Calculations on SrCaHfZrO6 (I-4) with DFT (PBE) yield an effective mass of electrons of 0.87 mₑ. Calculations on an isolated sheet of Ga2AlIn3Se3Te3 with revPBE+D3 (remark: doubtful: it includes the strain energy of another functional's geometry) yield an enthalpy of mixing from the two-dimensional end members InGaSeTe and InAlSeTe of the same structure type of -3.654 meV atom⁻¹. With DFT (PBE), we obtain for Co4SiGe3 (R3) a mean atomic volume of 12.1 A^3/atom. Calculations on the (1 1 0) surface of Mo2W5 (C2/m) (thickness t = 12.9 Å) with MS2 yield a workfunction of 4.59 eV.